Calculated properties

Formula, Space group, Case, Theory, Remark, Result
MgGePb2N4, I-4, -, DFT-LDA, "doubtful: the average over energy may be far from the value at the Fermi level itself, and can even change the other way", DOS near EF (about ±0.2 eV) 0.135 states/eV per atom
tetragonal SnSF2, P4/mmm, -, DFT (PBEsol), -, DOS near EF (about ±0.2 eV) 0.862 states/eV per atom; average band velocity magnitude at EF 1.703 10⁵ m/s; polycrystalline shear modulus in the Voigt-Reuss-Hill approximation 32.68 GPa; aggregate Young's modulus Y (VRH) 82.98 GPa; stiffness matrix element C11 178.4 GPa; stiffness matrix element C12 7.15 GPa
rhombohedral NiCu3, R-3m, "+2% equibiaxial strain in (0001), other strain components zero", DFT-LDA, -, DOS near EF (about ±0.2 eV) 0.506 states/eV per atom; average band velocity magnitude at EF 5.518 10⁵ m/s; strain energy 12.40 meV per atom; ⟨σ∥⟩ (tension positive) 8.943 GPa
hexagonal BiTaSe4, P-6m2, -, LAK, -, DOS near EF (about ±0.2 eV) 0.695 states/eV per atom
orthorhombic WP, -, -, RPBE, -, DOS near EF (about ±0.2 eV) 0.414 states/eV per atom
orthorhombic CrB, -, -, r2SCAN+rVV10, -, DOS near EF (about ±0.2 eV) 0.608 states/eV per atom; average band velocity magnitude at EF 3.579 10⁵ m/s
cubic KCuWCl6, F-43m, -, WC, -, DOS near EF (about ±0.2 eV) 0.753 states/eV per atom
orthorhombic ZrVN2, Pmm2, -, DFT (PBEsol), -, DOS near EF (about ±0.2 eV) 0.749 states/eV per atom; average band velocity magnitude at EF 2.248 10⁵ m/s; spin polarisation near the Fermi level -6.52 %; maximum local spin moment 0.131 μ_B